| Compound | Symmetry | Case | Theory | Remark | Result |
|---|---|---|---|---|---|
| ordered Hg₀.₈Zn₀.₂Te | #44 | - | DFT-LDA | - | average volume per atom 31.8 Å³ per atom |
| ScAlN2 | P4/mmm | (110) surface, 12.8 Å film | DFT (PBE) | - | electron affinity 2.31 eV |
| NiTi(010) surface | #11 | 8.0 Å film | r2SCAN+rVV10 | doubtful: it includes the strain energy of another functional's geometry | E_surf 2.64 J m⁻² |
| Nb₄C₃N | #221 | - | WC | - | calculated electronic band gap 0.00 eV |
| RbAuBr3 | C2/m | (010) surface, 7.5 Å film | PBEsol+D3 | doubtful: it includes the strain energy of another functional's geometry | E_surf 0.30 J m⁻² |
| Bi2Sb2SeSTe4 | - | Pb substituting for Sb (site 2 of 2) in a sheet, 1 in 4 | LAK | doubtful | net magnetic moment of the simulation cell (spin only) 0.333 μB; maximum site-projected spin moment 0.049 μB |
| PdNi₂(101) surface | #139 | 10.3 Å film | MACE-MPA-0 (machine-learned potential) | - | E_surf 2.03 J m⁻² |
| molysite (FeCl3) | R-3 | sheet, 2 layers | r2SCAN+rVV10 | not the ground state | calculated electronic band gap 1.32 eV |
| CaMg7Si4 | P-43m | Al substituting for Mg (site 1 of 3), 1 in 14 | DFT (PBEsol) | doubtful: it includes the strain energy of another functional's geometry | substitution energy E_sub 0.57 eV |
| GeSb₂Se₂Te₂ | #160 | substitutional Al on the Ge site, 1 in 4 | rev-vdW-DF2 | - | substitution energy E_sub -0.28 eV |
| beta-AlGaO₃ | - | - | TPSS | - | formation energy -2.50 eV atom⁻¹ |
| ordered InSe₀.₅S₀.₅ | #8 | atomically thin sheet, 1 layer | PBE+D3(BJ) | - | conduction-band effective mass 0.22 m_e |
| TiZrPTe₂ | - | neutral Ti vacancy in a sheet, 35-atom cell | DFT (PBEsol) | - | D(E) averaged from about 0.4 eV below to about 0.4 eV above E_F 0.529 states/eV per atom |
| ZnSnAsSb | #160 | neutral As vacancy, 28-atom cell, from the pure elements | DFT (PBEsol) | - | formation enthalpy 1.26 eV |
| Zn4CdS3Se2 | Cm | - | PET-OMat-S (machine-learned potential) | - | bulk elastic modulus 60 GPa |
| TiSSe | #164 | - | PET-MAD-S 1.6 (machine-learned potential) | doubtful: it includes the strain energy of another functional's geometry | formation energy -1.25 eV atom⁻¹ |
| ZrTaN2 | P-6m2 | (11-20) surface, 4.6 Å film | DFT (PBE) | - | D(E) averaged from about 0.2 eV below to about 0.2 eV above E_F 0.793 states/eV per atom |
| Ba₃Zr₂O₇ | #139 | neutral H interstitial defect, 24-atom cell | DFT (PBEsol) | doubtful: the moment doesn't fit the electron count, so bands are partly filled on this k-mesh | net magnetic moment of the simulation cell (spin only) 0.554 μB; maximum site-projected spin moment 0.029 μB |
| WGeSi | #12 | - | DFT (PBEsol) | - | average volume per atom 14.2 Å³ per atom |
| TiSnS4 | P-3m1 | Br substituting for S (next to 3 Ti), under -1.2% of biaxial strain in the (0001) plane, 1 in 16 | PBE+D3(BJ) | - | lattice parameter along the a axis 3.488 Å; lattice parameter c 11.59 Å; doped-site bond distance d_avg, averaged over the 3 nearest neighbours 2.668 Å; relative variation of the volume per atom 1.315 % |
| TiVMn₂B₂ | #42 | - | DFT (PBEsol) | - | average volume per atom 9.7 Å³ per atom |
| LaRu₂As₂ | #139 | - | PET-OMAD-S (machine-learned potential) | - | formation energy -0.76 eV atom⁻¹ |
| NaYF4 | - | (11-20) film, about 8 Å thick ({110} on the underlying cubic axes), with Sc for the outermost Y | DFT (PBEsol) | - | electron affinity 1.62 eV |
| WMn(010) surface | #35 | 4.2 Å film | MACE-MPA-0 (machine-learned potential) | - | E_surf 2.50 J m⁻² |
| ordered W₀.₅Mo₀.₅Si₂(010) surface | #65 | 11.7 Å film | PET-OMAD-S (machine-learned potential) | - | E_surf 2.45 J m⁻² |
| PbSe | Cmcm | sheet, 3 layers | HSE06@PBE | - | E_vac − E_VBM 4.76 eV |
| TiO | Pm-3m | - | DFT (PBE) | - | D(E) averaged from about 0.4 eV below to about 0.4 eV above E_F 0.695 states/eV per atom |
| TaMoSe₄ | #187 | substitutional Br on the Se site (next to 3 Ta), 1 in 16 | PBE+D3(BJ) | - | D(E) averaged from about 0.4 eV below to about 0.4 eV above E_F 0.251 states/eV per atom |
| ordered AlTe₀.₅Se₀.₅ | - | neutral Se vacancy in a sheet, 36-atom cell | PBE+D3(BJ) | doubtful | electron affinity 4.28 eV |
| AlB₃P₂As₂ | #160 | - | DFT-LDA | - | elastic tensor component C33 321.1 GPa; elastic tensor component C44 77.76 GPa; ν (Hill average) 0.200; estimated Vickers hardness (empirical correlation) 14.52 GPa; polycrystalline longitudinal sound velocity 8.090 km/s; v_t (polycrystal) 4.953 km/s |
| vacancy-ordered double perovskite Rb2TiCl6 | Fm-3m | Ga substituting for Ti, 1 in 4 | WC | doubtful | net magnetic moment of the simulation cell (spin only) 0.500 μB; maximum site-projected spin moment 0.027 μB |
| HfTiGeSi3 | C2 | (100) surface, 4.3 Å film | MACE-MPA-0 (machine-learned potential) | - | E_surf 1.28 J m⁻² |